Simulation summary

| Compound | Symmetry | Functional | Remark | Enthalpy of mixing ΔH_mix from the P3m1 end members NbWSiC3 and VWSiC3 [meV per atom] |
|---|---|---|---|---|
| NbVW2Si2C6 | #8 | BEEF-vdW | doubtful: it includes the strain energy of another functional's geometry | -11.45 |